Calculated properties

Al$_5$P$_2$As$_2$Sb (#160), (11$\bar{2}$0) face, 6.0 Å thin film; HSE06; theoretical minimum direct band gap 0.656 eV